A Cu dopant on a Mg site (CuMg) in MgZrSb₂ (space group No. 164) (1 in 9) was studied in r²SCAN, where its substitution energy equals 1.42 eV.
Within PET-MAD-S 1.6 (machine-learned potential), Si substituting for Ga in Sc6InGa (space group P4/mmm) (1 in 4) is found to have a substitution energy of 0.04 eV.
Within OFR2, a Hf dopant on a Zr site (HfZr) in ScZrP₂ (space group No. 166) (1 in 7) (remark: doubtful: it includes the strain energy of another functional's geometry) is found to have a substitution energy of 0.20 eV.
Within r²SCAN+rVV10, Ga substituting for Sn (next to 3 In, 4 Ni and 2 Rh) in RhNi5In3Sn3 (space group Pmm2) (1 in 6) is found to have a substitution energy of -0.12 eV.
Within BEEF-vdW, a C dopant on a B site (CB) (next to 4 Ru) in Ca₂Ru₃CoB₄ (space group No. 115) (1 in 16) (remark: doubtful: it includes the strain energy of another functional's geometry) is found to have a substitution energy of 0.70 eV.
A Pb dopant on a Ba site (PbBa) (12-fold site) in BaHf₂O₅ (space group No. 12) (1 in 6) was studied in HSE, where its substitution energy equals 4.48 eV.
Tl substituting for In (next to 2 As and 2 Te) in AgIn3As2Te2 (space group P-4m2) (1 in 12) was studied in r²SCAN, where its substitution energy equals 0.87 eV.
Within PET-OMat-S (machine-learned potential), an Al dopant on a Cu site (AlCu) in H₂CuSe₂O₆ (space group No. 14) (1 in 4) (remark: not the ground state) is found to have a substitution energy of -5.34 eV.
Within PET-OMAD-S (machine-learned potential), a Ge dopant on a Ga site (GeGa) (site 3 of 4) in Ga₂AsSb (space group No. 31) (1 in 16) is found to have a substitution energy of 0.74 eV.
Within r²SCAN+D3(BJ)-ATM+SOC, a Si dopant on an Ir site (SiIr) in arsenopyrite-type iridium pernitride (1 in 12) (remark: doubtful: the cell isn't fully relaxed) is found to have a substitution energy of -1.30 eV.
Within PET-OMat-S (machine-learned potential), Hg substituting for Zn (next to 7 Cu, 1 Pt and 6 Zn) in PtCu2Zn3 (space group P-3m1) (1 in 18) is found to have a substitution energy of 0.78 eV.
A Be dopant on a Fe site (BeFe) in iron monoboride (FeB) (space group No. 63) (1 in 12) was studied in GGA-PBEsol, where its substitution energy equals 0.43 eV.
A W dopant on a Ta site (WTa) (14-fold site) in Ta₆MnAl₆ (space group No. 166) (1 in 24) was studied in r²SCAN (remark: not the ground state), where its substitution energy equals 0.45 eV.
Within SOGGA, a Pt dopant on a Ti site (PtTi) (3-fold site) in Ti₈C₅ (space group No. 166) (1 in 16) (remark: doubtful: it includes the strain energy of another functional's geometry) is found to have a substitution energy of 1.07 eV.
Within PET-OMAD-S (machine-learned potential), a Pt dopant on a Pd site (PtPd) (next to 8 Zr) in HfZr₃Pd₂ (space group No. 99) (1 in 8) is found to have a substitution energy of -0.65 eV.
Within GGA-PBEsol, Ga substituting for Al (site 1 of 3) in Y2IrPt3Al4 (space group P-4m2) (1 in 16) is found to have a substitution energy of 0.36 eV.
Within AM05, a Hg dopant on a Zn site (HgZn) in MgCdZn₂Te₄ (space group No. 38) (1 in 8) (remark: doubtful: it includes the strain energy of another functional's geometry) is found to have a substitution energy of 0.46 eV.
A Ru dopant on a Cd site (RuCd) in ilmenite cadmium metastannate (1 in 8) was studied in r²SCAN-L, where its substitution energy equals 2.83 eV.
Within LDA, Ge substituting for O in Ca4IrO6 (space group R-3c) (1 in 24) (remark: doubtful: it includes the strain energy of another functional's geometry) is found to have a substitution energy of 6.23 eV.
Within MACE-MPA-0 (machine-learned potential), an As dopant on a Ta site (AsTa) in D022 TaPd₃ (space group No. 139) (1 in 9) is found to have a substitution energy of 1.15 eV.
Within N12, a Br dopant on a S site (BrS) (site 1 of 4) in Cd₅ZnS₄Se₂ (space group No. 1) (1 in 8) is found to have a substitution energy of 0.98 eV.
A C dopant on a N site (CN) (next to 1 Hf and 5 Ti) in HfZr₂Ti₅N₄ (space group No. 25) (1 in 12) was studied in GGA-PBEsol, where its substitution energy equals 2.07 eV.
Zn substituting for Al (8-fold site) in RuRh2Al3 (space group P4/mmm) (1 in 12) was studied in HSE, where its substitution energy equals 1.54 eV.
Ni substituting for Ir in a sheet of IrSF (1 in 12) was studied in r²SCAN+rVV10, where its substitution energy equals -0.33 eV.